According to r2SCAN+U+rVV10 shifted to the HSE06 gap, Tl3VCl7 (No. 8) has a static refractive index n(0) of 2.42, an optical permittivity ε_opt of 5.85, a refractive index at a wavelength of 589 nm of 1.95, a Δn (long-wavelength limit) of 0.540, a birefringence at 589 nm of 0.698 and a direct absorption onset at α = 1 μm⁻¹ of 1.33 eV.
At the r2SCAN shifted to the HSE06 gap level, Ag4RhF7 (No. 12) shows a static refractive index n(0) of 1.86, an optical permittivity ε_opt of 3.46, a refractive index at a wavelength of 589 nm of 2.00, a Δn (long-wavelength limit) of 0.086, a birefringence at 589 nm of 0.078 and a direct absorption onset at α = 1 μm⁻¹ of 2.10 eV.
At the r2SCAN shifted to the HSE06 gap level, Mg2GaVN4 (Pmn21) shows a static refractive index n(0) of 2.35, an optical permittivity ε_opt of 5.52, a refractive index at a wavelength of 589 nm of 2.46, a Δn (long-wavelength limit) of 0.094, a birefringence at 589 nm of 0.115 and a reciprocal dispersive power of 17.
According to r2SCAN+rVV10 shifted to the HSE06 gap, AuAlBr3Cl (P1) has a static refractive index n(0) of 1.86, an optical permittivity ε_opt of 3.44, a refractive index at a wavelength of 589 nm of 1.90, a Δn (long-wavelength limit) of 0.165, a birefringence at 589 nm of 0.178 and a reciprocal dispersive power of 31.
At the r2SCAN+U shifted to the HSE06 gap level, CdMnO3 (No. 148) shows a static refractive index n(0) of 2.40, an optical permittivity ε_opt of 5.75, a refractive index at a wavelength of 589 nm of 2.55, a Δn (long-wavelength limit) of 0.077, a birefringence at 589 nm of 0.093 and a reciprocal dispersive power of 11.
At the r2SCAN shifted to the HSE06 gap level, Ag2F5 (No. 12) shows a static refractive index n(0) of 2.61, an optical permittivity ε_opt of 6.79, a refractive index at a wavelength of 589 nm of 3.80, a Δn (long-wavelength limit) of 0.967, a birefringence at 589 nm of 1.964 and a direct absorption onset at α = 1 μm⁻¹ of 1.77 eV.
At the r2SCAN+rVV10 shifted to the HSE06 gap level, C6H18B3Cl6N3Si3 (No. 161) shows a static refractive index n(0) of 1.64, an optical permittivity ε_opt of 2.70, a refractive index at a wavelength of 589 nm of 1.66, a Δn (long-wavelength limit) of 0.076, a birefringence at 589 nm of 0.081 and a reciprocal dispersive power of 50.
According to r2SCAN+rVV10 shifted to the HSE06 gap, CsYTeSe (No. 160) has a static refractive index n(0) of 2.38, an optical permittivity ε_opt of 5.67, a refractive index at a wavelength of 589 nm of 2.60, a Δn (long-wavelength limit) of 0.068, a birefringence at 589 nm of 0.139 and a direct absorption onset at α = 1 μm⁻¹ of 2.98 eV.
At the r2SCAN shifted to the HSE06 gap + SOC level, Rb4CaU3S12 (No. 229) shows a static refractive index n(0) of 3.04, an optical permittivity ε_opt of 9.23, a refractive index at a wavelength of 589 nm of 2.53, a direct absorption onset at α = 1 μm⁻¹ of 1.00 eV, a calculated optical absorption onset relative to E_g of 0.04 eV and a direct absorption onset at α = 10 μm⁻¹ of 1.10 eV.
According to r2SCAN shifted to the HSE06 gap, BaAg2PdF6 (C2/m) has a static refractive index n(0) of 1.68, an optical permittivity ε_opt of 2.83, a refractive index at a wavelength of 589 nm of 1.70, a Δn (long-wavelength limit) of 0.083, a birefringence at 589 nm of 0.090 and a reciprocal dispersive power of 40.
According to r2SCAN+rVV10 shifted to the HSE06 gap, Na3Nd2AcTe6 (C2/m) has a static refractive index n(0) of 2.58, an optical permittivity ε_opt of 6.67, a refractive index at a wavelength of 589 nm of 2.92, a Δn (long-wavelength limit) of 0.136, a birefringence at 589 nm of 0.226 and a direct absorption onset at α = 1 μm⁻¹ of 2.73 eV.
According to r2SCAN shifted to the HSE06 gap, Sr2EuTaO6 (R-3) has a static refractive index n(0) of 1.90, an optical permittivity ε_opt of 3.61, a refractive index at a wavelength of 589 nm of 1.93, a Δn (long-wavelength limit) of 0.020, a birefringence at 589 nm of 0.020 and a reciprocal dispersive power of 37.
According to r2SCAN+rVV10 shifted to the HSE06 gap, LaYBr6 (No. 12) has a static refractive index n(0) of 1.89, an optical permittivity ε_opt of 3.56, a refractive index at a wavelength of 589 nm of 1.94, a Δn (long-wavelength limit) of 0.058, a birefringence at 589 nm of 0.064 and a reciprocal dispersive power of 24.
At the r2SCAN+U shifted to the HSE06 gap level, AgCrF4 (No. 65) shows a static refractive index n(0) of 1.63, an optical permittivity ε_opt of 2.65, a refractive index at a wavelength of 589 nm of 1.65, a Δn (long-wavelength limit) of 0.113, a birefringence at 589 nm of 0.127 and a reciprocal dispersive power of 33.
According to r2SCAN+rVV10 shifted to the HSE06 gap, hexagonal Bi2Ge2Te5 (P-3m1) has a static refractive index n(0) of 5.75, an optical permittivity ε_opt of 33.1, a refractive index at a wavelength of 589 nm of 6.12, a Δn (long-wavelength limit) of 0.230, a birefringence at 589 nm of 0.283 and a direct absorption onset at α = 1 μm⁻¹ of 1.08 eV.
According to r2SCAN+rVV10 shifted to the HSE06 gap, C10H16Li4N2O10 (No. 2) has a static refractive index n(0) of 1.59, an optical permittivity ε_opt of 2.53, a refractive index at a wavelength of 589 nm of 1.60, a Δn (long-wavelength limit) of 0.114, a birefringence at 589 nm of 0.119 and a reciprocal dispersive power of 62.